First-principles data

Task: estimate the LAK on r2SCAN geometries result for the 36 Zn atoms in non-crystalline Ga-Zn oxide of metal composition Ga:Zn = 1:1 (sample 7, generated by quenching, no defect introduced) (remark: such values missed their lab check; a learned potential made the glass).
Answer: overall mean magnitude of the ⁶⁷Zn NMR quadrupolar coupling C_Q 22.5 MHz, average absolute ⁶⁷Zn NQCC (C_Q) across the 30 sites bonded to 4 O atoms 23.4 MHz and average absolute ⁶⁷Zn NQCC (C_Q) across the 6 sites bonded to 5 O atoms 17.9 MHz